| Compound | Space group | Theory | Remark | Result |
|---|---|---|---|---|
| Sc2SbBi | Pbcm | PET-OMat-S (machine-learned potential) | - | G_VRH 33.00 GPa; isotropic Young's modulus in the Voigt–Reuss–Hill (VRH) scheme 84.11 GPa; Poisson's ratio (Hill) 0.274; polycrystalline longitudinal sound velocity 4.064 km s⁻¹; aggregate shear-wave velocity VS 2.266 km s⁻¹; θD from the mean sound velocity 249.9 K |
| Sn4GeSSe9 | Cm | PET-MAD-S 1.6+D3(BJ) (machine-learned potential) | - | G_VRH 17.26 GPa; isotropic Young's modulus in the Voigt–Reuss–Hill (VRH) scheme 44.80 GPa; Poisson's ratio (Hill) 0.298 |
| Mg2Cd3S3Se2 | R3m | PET-MAD-S 1.6+D3(BJ) (machine-learned potential) | - | G_VRH 17.20 GPa; isotropic Young's modulus in the Voigt–Reuss–Hill (VRH) scheme 46.79 GPa; second-order elastic constant C11 83.02 GPa; second-order elastic constant C12 43.83 GPa; second-order elastic constant C13 38.79 GPa; second-order elastic constant C33 94.64 GPa |
| ScBiS2 | C2/c | PET-OMAD-S (machine-learned potential) | - | G_VRH 20.00 GPa; isotropic Young's modulus in the Voigt–Reuss–Hill (VRH) scheme 54.27 GPa; Poisson's ratio (Hill) 0.356; polycrystalline longitudinal sound velocity 4.024 km s⁻¹; aggregate shear-wave velocity VS 1.900 km s⁻¹; θD from the mean sound velocity 221.2 K |
| Ba2CuZn7 | P-4m2 | PET-MAD-S 1.6 (machine-learned potential) | doubtful: it relaxed to a cell whose proportions differ from the given one's by over 8% | G_VRH 18.62 GPa; isotropic Young's modulus in the Voigt–Reuss–Hill (VRH) scheme 49.11 GPa; second-order elastic constant C11 87.83 GPa; second-order elastic constant C12 14.62 GPa; second-order elastic constant C13 36.66 GPa; second-order elastic constant C33 56.04 GPa |
| Al8P5Bi3 | Pm | MACE-MPA-0 (machine-learned potential) | - | G_VRH 28.36 GPa; isotropic Young's modulus in the Voigt–Reuss–Hill (VRH) scheme 75.00 GPa; highest Γ-point phonon frequency of the simulation cell 413.6 cm⁻¹; Poisson's ratio (Hill) 0.322; polycrystalline longitudinal sound velocity 5.046 km s⁻¹; aggregate shear-wave velocity VS 2.584 km s⁻¹ |
| Pt5Cu6Zn | Immm | PET-OMat-S (machine-learned potential) | - | G_VRH 55.27 GPa; isotropic Young's modulus in the Voigt–Reuss–Hill (VRH) scheme 150.1 GPa; Poisson's ratio (Hill) 0.357; polycrystalline longitudinal sound velocity 4.160 km s⁻¹; aggregate shear-wave velocity VS 1.959 km s⁻¹; θD from the mean sound velocity 274.6 K |
| CaSnSe2 | P4/mmm | PBEsol+D3(BJ) | - | G_VRH 30.95 GPa; isotropic Young's modulus in the Voigt–Reuss–Hill (VRH) scheme 79.06 GPa; second-order elastic constant C11 103.8 GPa; second-order elastic constant C12 60.86 GPa; second-order elastic constant C13 12.49 GPa; second-order elastic constant C33 153.0 GPa |